1. (110) CoNiCu₃Al₅ surface (space group P4mm), 4.1 Å thick film: HSEsol magnetic moment 0.2 Bohr magnetons per atom